PBE run on NbSeTe, sheet, +1% biaxial strain in its plane finished: DOS within ~0.2 eV of EF = 0.931 states/eV per atom
r2SCAN run on Ti2Cl3I3 [Amm2] finished: maximum spin magnetic moment on a single atom = 0.059 μ_B
PBEsol run on ordered Zn0.5Hg0.5Br2, 2D sheet finished: unit-cell edge length a = 3.856 Å, b lattice parameter = 6.774 Å, avg. NN distance rNN = 2.646 Å, thickness excluding van der Waals radii = 3.103 Å, shortest bond length from Zn to its first coordination sphere = 2.598 Å, maximum distance from Zn to its first-shell neighbors = 2.642 Å
HSE06@PBE run on trigonal Si6GeC5 [P31m, #157], ε_biax = -2% in the (0001) plane finished: calculated electronic band gap = 2.02 eV